At the r²SCAN+rVV10 level, Nb₂NaO₄Br₃ (Cmm2) shows a volume of 19.3 Å³ per atom.
According to PBE, Zn₃Mg₂Se₅ (R3m) has a volume of 24.9 Å³ per atom.
According to r²SCAN, Pd₄LiH₄ (I4/m) has a volume of 9.4 Å³ per atom.
At the r²SCAN level, Ba4GeTe2 (I-42d) shows a volume of 40.1 Å³ per atom.
At the r²SCAN level, Ru₃LuH₈ (Pm3̄m) shows a volume of 7.3 Å³ per atom.
At the r²SCAN level, Ir₃RuB (P3m1) shows a volume of 12.7 Å³ per atom.
According to r²SCAN, Ca₃NaSbO₆ (C2/c) has a volume of 13.4 Å³ per atom.
At the PBE level, AgNaTe (Pnma) shows a volume of 25.8 Å³ per atom.